First-principles data

1. amorphous indium-gallium oxide (1:5 In:Ga), Ga atom (neighbours O at 1.80, 1.80, 1.82 and 1.90 Å; nearest metal Ga at 2.82 Å; 3.75 Å from the defect) at an O vacancy (charge +2; the missing O was bonded to 4 Ga; nearest metals Ga at 2.2 Å, Ga at 2.3 Å, Ga at 3.1 Å, Ga at 3.1 Å and Ga at 3.1 Å): HSE06 on r2SCAN geometries (remark: such values missed their lab check; a learned potential made the glass; includes a lasting rearrangement of the glass) ⁷¹Ga quadrupole coupling constant (C_Q) 27.0 MHz, asymmetry parameter of the nuclear quadrupole interaction 0.71
2. amorphous indium-gallium oxide (1:1 In:Ga), Ga atom (bonded to 4 O at 1.80 to 1.92 Å), defect-free, melt-quenched sample 6: LAK on r2SCAN geometries (remark: such values missed their lab check; a learned potential made the glass; the sign means little, as η is near 1) ⁷¹Ga quadrupole coupling constant (C_Q) -26.0 MHz